Q: What does optB88-vdW//r²SCAN+rVV10 give for the reaction Mo(cht)(CO)3 → Mo(cht)(CO)2* + CO (Mo(cht)(CO)3 = tricarbonyl(cycloheptatriene)molybdenum) at a full inhibitor layer of (dimethylamino)trimethylsilane (bound by SiMe3(NMe2) + H* → SiC3H9* + C2H7N; 2.8 per nm²) on amorphous SiO₂ with 4.1 OH per 100 Å² of surface (cell footprint 1.45 nm²) (remark: not checked against measurements; a spectator ligand has slipped on or left its metal; from a constrained structure, not a true saddle; one patch of a glass that a learned potential made; the slab has a lower form)?
A: The transition-state energy relative to the separated reactants is 2.18 eV, the transition-state energy relative to the adsorbed state is 3.02 eV and the ETS(inhibited) − ETS(uninhibited), each at its best site is 1.77 eV.